First-principles data

| Formula | Space group | Theory | Density of states within about 0.4 eV of the Fermi energy [states/eV per atom] |
|---|---|---|---|
| SnTe8TiZr2 | No. 12 | HSE06+D3(BJ) | 0.247 |